First-principles data

[r2SCAN with HSE06 band edges] γ-Mg2SiO4, O self-interstitial (remark: further charges may be stable): trap level Et − Ev (+/0) = 1.18 eV, trap depth Ec − Et (+/0) = 5.80 eV, trap level Et − Ev (0/2-) = 4.73 eV, trap depth Ec − Et (0/2-) = 2.26 eV
[PBE0] ordered Hf0.5Zr0.5O2 [Pc, no. 7], Sr–Sr complex (Sr_Hf–Sr_Hf), alloy with ordered site occupancy: E_bind for Sr_Hf[2-] + Sr_Hf[0] → (Sr_Hf–Sr_Hf)[2-] (positive means attraction) = 0.28 eV
[HSE06] cuprite (Cu2O), Mg-for-Cu substitution (remark: shallow levels aren't counted): most positive stable net charge = 1 e
[HSE06] BaAg2MgV2O8 [P-3], Ba on Ag's site: trap level Et − Ev (+/0) = 3.21 eV, trap depth Ec − Et (+/0) = 1.22 eV
[r2SCAN with HSE06 band edges] MgCuAs [P4/nmm], Mg on Cu's site, in the growth that favours it most (remark: further charges may be stable): formation energy at the VBM for charge state +1 = 1.11 eV, formation energy at the VBM for charge state 0 = 1.33 eV
[HSE06] SrAl2O(BO3)2 [R-3c, no. 167], (01-18) face, outermost layer O, subsurface Al, from the bulk band edges: ionization potential (IP) = 8.28 eV
[r2SCAN+rVV10] KSmS2 [R-3m], (10-11) surface, ending in half a plane of K over S, from the bulk band edges (remark: 4f levels left out): electron affinity (EA) = 2.32 eV
[r2SCAN] Mn2SnS4 [Cmmm, no. 65], (1 1 0) face, outermost layer half a layer of Mn, subsurface 2 S, from the bulk band edges: electron affinity (EA) = 3.94 eV